Q: What does optB88-vdW give for ScAl2Si [I-4m2]?
A: The calculated electronic band gap is 0.00 eV.

Q: What does HSE06 give for trigonal TaSi2 [P3_212, No. 153]?
A: The DOS near EF (about ±0.4 eV) is 0.246 states/eV per atom.

Task: estimate the PBEsol result for a (100) slab of tetragonal ZrTaC2 [P4/nmm, No. 129] (4.8 Å slab).
Answer: surface formation energy 3.62 J/m2

Q: What does LDA give for a neutral gallium vacancy (site 2 of 8) in triclinic ordered GaP0.875As0.125 [P1, No. 1] (32-atom supercell) (remark: doubtful)?
A: The total magnetic moment per cell is 0.000 Bohr magnetons and the maximum spin magnetic moment on a single atom is 0.000 Bohr magnetons.

Q: What does r2SCAN+rVV10 give for tetragonal TiTaCo2 [P4/mmm, No. 123]?
A: The DOS near EF (about ±0.4 eV) is 0.715 states/eV per atom.

Task: estimate the PBEsol result for Sc8AsP5S2 [Immm].
Answer: calculated electronic band gap 0.00 eV

Q: What does PBEsol give for carbon replacing nitrogen in hexagonal Ti5Ge3N [P6_3/mcm, No. 193] (1 out of 4)?
A: The DOS near EF (about ±0.4 eV) is 0.579 states/eV per atom.

Q: What does PBEsol give for triclinic PdAu4In [P-1, No. 2]?
A: The DOS near EF (about ±0.4 eV) is 0.325 states/eV per atom.

Task: estimate the WC result for a (001) slab of tetragonal MoFe4 [I4/mmm, No. 139] (14.5 Å slab).
Answer: DOS near EF (about ±0.2 eV) 1.011 states/eV per atom, electron spin polarization in an energy window around EF -16.97 % and maximum spin magnetic moment on a single atom 3.160 Bohr magnetons

Task: estimate the PBEsol result for a neutral nickel vacancy in monoclinic WPt2Ni2 [C2/m, No. 12] (30-atom supercell).
Answer: DOS near EF (about ±0.4 eV) 0.841 states/eV per atom

Task: estimate the MACE-MPA-0 (machine-learned potential) result for hexagonal Na3Ba3SbBi2 [P-62m, No. 189].
Answer: Voigt–Reuss–Hill shear modulus 13.59 GPa, Hill Young's modulus EH 34.08 GPa, elastic stiffness coefficient c11 37.64 GPa, elastic stiffness coefficient c12 14.96 GPa, elastic stiffness coefficient c13 14.33 GPa and elastic stiffness coefficient c33 46.38 GPa

Task: estimate the LDA result for a neutral vanadium vacancy in orthorhombic VBr2I [Cmcm, No. 63] (32-atom host supercell, chemical potentials taken from the elemental phases) (remark: doubtful: it includes the strain energy of another functional's geometry).
Answer: defect formation energy 2.49 eV